Task: estimate the TASK on r2SCAN geometries result for bulk GaAs (F-43m) in which 3.7% of the gallium sites are occupied by cadmium (impurity density 8.1×10²⁰ cm⁻³) (periodically doped with neutral impurities, r2SCAN cell parameters from before doping, excluding SOC) (remark: the same calculation in HSE06 missed its lab check).
Answer: shift of the absorption onset to higher energy on adding as many holes to the rigid bands of the undoped host 0.465 eV, m_opt (pristine host, rigid-band model, equal hole density) 0.404 m_0 and unscreened Drude plasma frequency of the pure host with equivalent rigid-band hole doping 1.67 eV

Q: What does r2SCAN+rVV10 on r2SCAN geometries give for an excess Al atom dissolved in P-doped SiO2 glass with P:Si of 1:8 (charge +3, Fermi level at the gap centre, ⟨lowest-energy site⟩ averaged over the simulation cells) (remark: not checked against measurements; the glass is a bond-switching model)?
A: The dissolution energy relative to bulk Al is 2.40 eV and the E_sol (ref. free Al atom) is -1.34 eV.

Q: What does ωB97M(2)//PBE0-D3(BJ) give for the gas-phase reaction Ga(OEt) → Ga(OH) + C2H4 (remark: not checked against measurements)?
A: The ΔH(298 K) of reaction is 52.8 kJ mol⁻¹.

Q: What does PBEsol ΔSCF on r2SCAN+rVV10 geometries give for an Al atom (in C2H5Al; bonded to C, and to 3 O of the surface) of the adsorbed product of the step O-H* + O-AlEt2* → (O)2AlEt* + C2H6 (earlier: AlEt3 monomer binds at O-H and loses Et as C2H6) on hydroxylated alpha-phase Al2O3 (0001) with 15.3 × 10¹⁴ bridging OH groups per cm² (coverage 0.73 × 10¹⁴ cm⁻²) (remark: not checked against measurements; the product may have lower forms)?
A: The Al 2p3/2 core-level shift (CLS) referenced to Al with 3 bonded C neighbors in the isolated AlEt3 molecule is -1.70 eV.

Task: estimate the a mean-field microkinetic model on RPBE//rev-vdW-DF2 (worse than guessing on published processes) result for Ru thermal ALD on Ru(10-15) with Ru(TMM)(CO)3 as the precursor and O2 as the co-reactant (doses: 10 Pa for 2 s then 100 Pa for 10 s, with 5 s purges, tmm: trimethylenemethane) (remark: this model missed its lab check; every site acts as a step edge in the model; the precursor already loosens a ligand as it lands; the model has no sink for the precursor's carbon, so any that stays limits growth; no sign that the precursor is stable; saturation is unsure, as dense layers rebuild the surface; near this end, etching may be this functional's error).
Answer: ALD process window, max. temperature (50–400 °C scanned) 250 °C

Task: estimate the LAK result for barium chromium nitride (Ba3CrN3) (space group P6_3/m, no. 176) (r²SCAN geometry) (remark: the structure isn't fully relaxed).
Answer: Sharvin conductance per unit area through the (0001) plane 0.129 ×10¹⁵ S/m², Sharvin conductance per unit area through the (10-10) plane 0.0132 ×10¹⁵ S/m², Sharvin conductance per unit area through the (11-20) plane 0.0131 ×10¹⁵ S/m² and Sharvin conductance per unit area through the (10-11) plane 0.103 ×10¹⁵ S/m²

Q: What does RPBE ΔSCF on r2SCAN+rVV10 geometries give for a Cl atom (bonded to 2 Al of the surface) of the adsorbed product of the step MoCl4* → MoCl3* + Cl* (earlier: MoCl5 dissociates at its bond to Cl) on pristine Al(111) (coverage 0.91 × 10¹⁴ cm⁻²) (remark: its lab check passed, but had no case like this; the product may have lower forms)?
A: The Fermi-referenced Cl 2p3/2 XPS binding energy calibrated to a single measured peak is 199.13 eV.

Task: estimate the RPBE//rev-vdW-DF2 result for the reaction CHCHCHCHC* → CHCHCHC* + CH* on Ru/Si-terminated CsCl-type RuSi(110) (remark: not checked against measurements; the surface itself rearranges).
Answer: reaction energy with each species adsorbed separately 1.12 eV

Q: What does r2SCAN+rVV10 give for monoclinic (P21/c) Hf0.5Zr0.5O2 with La on 6.25% of the cation sites and compensating vacancies on 1.56% of the O sites (clamped to the polar phase's (111) plane at +3% biaxial strain, in its own lowest orientation, one quasi-random Hf15Zr15La2O63 cell)?
A: The average effective coordination number of La is 6.1, the mean bond length of lanthanum atoms is 2.377 Å, the average effective coordination number of Hf is 6.6, the mean bond length of hafnium atoms is 2.130 Å, the average effective coordination number of Zr is 6.6 and the mean bond length of zirconium atoms is 2.143 Å.

Q: What does hybrid DFT (HSE06) give for interstitial H in amorphous InGaZnO4 of low density (4.75 g/cm³) (mean over 7 sites with 1 In around the site) (remark: a learned potential made the glass; not checked against measurements; in r2SCAN it would probably ionise first at some sites)?
A: The lowest barrier for a single H hop between metal atoms, charge state -1 is 0.75 eV.

Task: estimate the transition-state theory on HSE06-D3(BJ)//r2SCAN+rVV10 result for the reaction PH3(g) → PH2* + H* (dissociative adsorption) at the two atoms of one dimer (bare Si and bare Si) on clean Si(001)-(2×1) with one As atom in the nearest equivalent top-layer site not bonded to the reaction site (lateral cell area of 2.36 nm²) (remark: r2SCAN+rVV10 missed its lab check on barriers; the adsorbed state is at another site).
Answer: lg(k/s⁻¹), adsorbed state → TS, at 400 °C 6.9, lg(k/s⁻¹), adsorbed state → TS, at 600 °C 8.2, lg(k/s⁻¹), adsorbed state → TS, at 800 °C 9.0 and lg(k/s⁻¹), adsorbed state → TS, at 1000 °C 9.5

Q: What does PBE0-D3(BJ)/SMD//B3LYP-D4 give for HF-induced splitting of Si(OSiH3)(OH)2-OSiH3 (SiO2 model cluster) at its Si–O bond under aqueous conditions (with 4 extra explicit water molecules and 1 M etchant, via an associative route) (remark: this method missed its lab check; the change with temperature is unreliable)?
A: The log10 k (Eyring, per bond, k in s⁻¹, 80 °C, 1 M etchant) is 1.9.

Q: What does hybrid DFT (HSE06) give for a cobalt dopant on a zinc site (Co(Zn)) in zinc oxide (ZnO) (charge 0, spin 3/2, about C3v symmetry, nucleus: O with 4 Zn at 1.97 to 1.98 Å, 3.22 Å from the atom with the most spin)?
A: The smallest-magnitude principal value of the ¹⁷O hyperfine tensor is 0.28 MHz, the oxygen-17 hyperfine interaction tensor eigenvalue with the middle absolute value is 0.28 MHz, the principal component of A(¹⁷O) with the largest absolute value is -0.80 MHz and the core contribution to the ¹⁷O Fermi contact term is 0.04 MHz.

Task: estimate the rev-vdW-DF2 result for SiF2I on the Si-terminated IrSi(011) surface (axes b < a < c) (remark: some starts fell apart, so it may be short-lived).
Answer: minimum adsorbate–surface Si–Ir distance 2.29 Å, minimum adsorbate–surface I–Si distance 2.70 Å, intramolecular F–Si bond length of the adsorbed species 1.61 Å and intramolecular Si–I bond length of the adsorbed species 2.68 Å

Task: estimate the r2SCAN on HSE06 geometries result for Ga on Si's site next to interstitial H in alpha-quartz SiO2 (space group P3221) (charge -1, spin 1/2, about C1 symmetry, nucleus: O with 1 Si at 1.58 Å and 1 Ga at 1.84 Å, 1.84 Å from the atom with the most spin) (remark: this charge is never the stable one).
Answer: ¹⁷O quadrupole coupling constant -3.42 MHz and site spin magnetisation (Voronoi-cell integration) 0.083 electrons

Q: What does DFT (r2SCAN) give for a Zn atom (bonded to 4 O; 3.21 Å from the defect) at an O vacancy holding one H (charge +1; as H on metal; the missing O was bonded to 2 Ga and 1 Zn; nearest metals Ga at 1.7 Å, Ga at 1.9 Å, Zn at 2.0 Å, In at 3.2 Å and Zn at 3.4 Å) in amorphous indium gallium zinc oxide with an atomic ratio of In:Ga:Zn = 1:1:2 (remark: such values missed their lab check; a learned potential made the glass; the sign means little, as η is near 1)?
A: The ⁶⁷Zn C_Q is -21.7 MHz and the EFG asymmetry parameter η is 0.95.